Simulation summary

## ErPt2 in contact with SiGe(100)
r2SCAN with HSE06 band edges results
remark: this method failed its lab check; 4f levels left out
electron barrier: 0.54 eV
hole barrier: 0.49 eV

## Hf2Si in contact with Si(110), with B segregation
r2SCAN with HSE06 band edges results
remark: this method failed its lab check
electron barrier: 0.41 eV
hole barrier: 0.71 eV

## GaSb/Al0.3125Ga0.6875P0.125Sb0.875 interface, (001) orientation, at the in-plane lattice constant of GaSb
HSE06 with spin–orbit coupling results
electron barrier from the first layer into the second: 0.167 eV
hole barrier from the first layer into the second: 0.167 eV
theoretical first layer's gap: 0.589 eV
theoretical second layer's gap: 0.923 eV

## Na as an interstitial at the interface of SiO2 on Si(111), abrupt model, 1.95×10¹⁴ per cm²
r2SCAN results
remark: a lone dopant may differ; an idealized interface; this method failed its lab check
segregation energy (from the interior of Si): -2.42 eV

## Pd solute in hcp Co at 800 K
r2SCAN results
free energy of segregation to grain boundaries: -0.184 eV
segregation energy at the deepest site: -0.301 eV
volume added per dissolved atom: 5.180 Å³

## KCl(100)/Ag3PO4(100) interface
r2SCAN+rVV10 with HSE06 band edges results
valence offset (film less substrate): -1.98 eV
conduction offset (film less substrate): 2.84 eV

## film of W2C(010) on CoPt(101)
r2SCAN+rVV10 results
work of separation: 4.72 J/m²
shortest distance across: 1.99 Å
contact potential: -0.33 eV

## InAlAs (37.5% In)/GaAsSb (50% Sb) interface, (001) orientation, at the in-plane lattice constant of InP
HSE06 with spin–orbit coupling results
electron barrier from the first layer into the second: -0.186 eV
hole barrier from the first layer into the second: -0.684 eV
theoretical first layer's gap: 1.611 eV
theoretical second layer's gap: 0.741 eV